Calculated properties

a free-standing (110) film of 3 cation layers cut from polar orthorhombic (Pca21) Hf0.5Zr0.5O2, polar axis c, Hf and Zr in alternate planes, bare; r2SCAN+rVV10 (remark: not checked against measurements; it may have no barrier to the lower form; only metastable); average nearest-neighbour bond length in cation plane 1 starting from the higher-vacuum-level face 2.040 Å; average nearest-neighbour bond length in cation plane 2 starting from the higher-vacuum-level face 2.142 Å; average nearest-neighbour bond length in cation plane 3 starting from the higher-vacuum-level face 2.071 Å
isolated slab with 8 metal-atom layers built from bulk P21/c ZrO2 in the (110) orientation, 39 Å² surface cell, 1 H2O added to each of the top and bottom faces; r2SCAN+rVV10 (remark: not checked against measurements); mean bond length in cation plane 1 from each surface, averaged over both sides 2.099 Å; mean bond length in cation plane 2 from each surface, averaged over both sides 2.143 Å; mean bond length in cation plane 3 from each surface, averaged over both sides 2.137 Å; mean bond length in cation plane 4 from each surface, averaged over both sides 2.141 Å
free-standing (100) slab of tetragonal (P42/nmc) HfO2 with 8 cation layers, indexed in a 3.6 × 3.6 × 5.2 Å basis, double-sided H2O adsorption, 3 per side per 37 Å² cell; r2SCAN+rVV10 (remark: not checked against measurements; it may have no barrier to the lower form; only metastable); mean bond length in cation plane 1 from each surface, averaged over both sides 2.107 Å; mean bond length in cation plane 2 from each surface, averaged over both sides 2.155 Å; mean bond length in cation plane 3 from each surface, averaged over both sides 2.142 Å; mean bond length in cation plane 4 from each surface, averaged over both sides 2.147 Å